Computed values

| Formula | Space group | Functional | Result |
|---|---|---|---|
| CeNbO₅Tl | C2/c | r²SCAN shifted to the HSE06 gap | n (λ = 589 nm, E nearly ⊥ bc) 2.03; n (E ∥ b, λ = 589 nm) 2.10; principal refractive index at 589 nm (axis inclined 4° to c) 2.17 |
| Cs2PrSmSe4 | P2/m | r²SCAN+rVV10 shifted to the HSE06 gap | RI (λ = 589 nm, ⊥ ab plane) 2.37; n (E ∥ b, λ = 589 nm) 2.50; n_a(589 nm) 2.50 |